| formula | space group | system | functional | remark | result |
|---|---|---|---|---|---|
| Sr4ZnCdSi4O2S12 | P-4, #81 | - | HSE06 | - | calculated energy gap 4.37 eV |
| SrRuTeO6 | P312, #149 | - | SevenNet-l3i5 (machine-learned potential) | - | E_form -1.52 eV atom⁻¹ |
| tantalum oxide (Ta3O8) | Pmma, #51 | - | HSEsol | - | density of states within about 0.4 eV of the Fermi energy 0.307 states/eV per atom |
| Nb3HfSi2Sn2 | P-6m2, #187 | - | PBEsol | without LO-TO splitting | top zone-centre optical mode 425 cm⁻¹ |
| Al3B4N5As2 | Imm2, #44 | - | r2SCAN | - | density of states within about 0.4 eV of the Fermi energy 0.109 states/eV per atom |
| silver copper bromide (Ag3CuBr8) | R-3m, #166 | at a pressure of 4 GPa | OFR2 | - | atomic volume 22.9 Å³/atom |
| Ti2MnRh2AuGa2 | P-4m2, #115 | - | HSE12+SOC | - | density of states within about 0.2 eV of the Fermi energy 0.242 states/eV per atom |
| scandium bismuth selenide (ScBiSe3) | P2_1/m, #11 | - | LDA | - | calculated direct band gap 0.979 eV |
| BaAg2SbSi | I4mm, #107 | - | PET-OMat-S (machine-learned potential) | - | bulk modulus B0 54 GPa |
| SrMg3SiN4 | Cm | - | PBEsol | without LO-TO splitting | top zone-centre optical mode 856 cm⁻¹ |
| Fe-Pd-Ni compound FePdNi | P-6m2, #187 | - | AM05 | doubtful: it includes the strain energy of another functional's geometry | energy per atom referenced to the C2/m structure 52.46 meV per atom |
| PuTl3 | Pm-3m | +3% biaxial strain in the (111) plane | TM | - | density of states within about 0.4 eV of the Fermi energy 1.826 states/eV per atom; maximum local spin moment 5.511 Bohr magnetons |
| scheelite-type GdAsO4 | - | - | HSE12 | - | electron band mass 0.44 m0 |
| lithium zirconium tin oxide (Li8ZrSnO8) | Amm2, #38 | - | HSE06 | - | density ρ 3.446 g cm⁻³; average distance from each atom to its closest neighbor 1.947 angstrom; unit cell dimension a 6.374 angstrom; length of lattice vector b 8.154 angstrom; cell parameter along the c axis 7.297 angstrom; mean Zr-site bond distance (CN = 4) 1.971 angstrom |
| Sb8Se9 | R-3m, #166 | - | r2SCAN+D3(BJ) | - | unit cell dimension a 4.058 angstrom; cell parameter along the c axis 98.64 angstrom; density ρ 5.967 g cm⁻³; average distance from each atom to its closest neighbor 2.836 angstrom; shortest center-to-vertex distance in the Se coordination polyhedron 2.792 angstrom; maximum distance from Se to its first-shell neighbors 2.995 angstrom |
| SrNbF6 | Fm-3m | -1.2% uniaxial strain along [110] | PBEsol | - | atomic volume 20.8 Å³/atom |
| hafnium titanium molybdenum telluride (HfTi3MoTe10) | P3m1, #156 | - | rev-vdW-DF2 | - | E_form -0.59 eV atom⁻¹ |
| hafnium molybdenum selenide (HfMo2Se8) | P-3m1, #164 | - | HSE03+SOC | - | calculated direct band gap 0.669 eV; hole effective mass mh* harmonically averaged over directions 0.487 m0 |
| chromium niobium oxide (CrNbO3) | R-3c, #167 | - | LDA | - | density of states within about 0.2 eV of the Fermi energy 0.681 states/eV per atom; spin polarization around the Fermi energy 55.26 %; maximum local spin moment 3.883 Bohr magnetons |
| Fe2Co7 | P-31m | - | MACE-MPA-0 (machine-learned potential) | without LO-TO splitting | top zone-centre optical mode 214 cm⁻¹ |
| Na5CoSeO2 | P4/mmm, #123 | - | PBEsol | - | atomic volume 19.1 Å³/atom |
| Ni-Co compound Ni3Co | P6_3/mmc, #194 | ε_biax = -1.2% in the (0001) plane | EAM (force field) | - | atomic volume 10.8 Å³/atom |
| molybdenum sulfide (MoS2) | P-6m2, #187 | - | GW (G0W0@r2SCAN) | doubtful | optical extinction coefficient at a wavelength of 589 nm 0.085 |
| gold zinc iodide (AuZnI3) | C2/m, #12 | - | vdW-DF | doubtful: it includes the strain energy of another functional's geometry | E_form -0.44 eV atom⁻¹ |